DFT results

Ta₄N₅ (I4/m), Rh dopant on a Ta site (Rh_Ta) | r2SCAN | Bader charge on Rh: 0.61 e | atomic magnetic moment of rhodium: 1.26 Bohr magnetons | defect relaxation volume: 2.7 Å³ | shortest Rh-N interatomic distance: 2.14 Å | shortest Rh-Ta interatomic distance: 2.71 Å
NiSi2 (Fm-3m), Rh migration by the vacancy mechanism, on Ni's site, paired with a vacancy of Ni | r2SCAN | net atomic charge of Rh from Bader analysis, lowest-energy state: -1.50 e | magnetic moment of the rhodium atom in the minimum-energy configuration: 0 Bohr magnetons | defect relaxation volume in the ground state: -0.8 Å³ | shortest Rh-Si distance in the lowest-energy state: 2.41 Å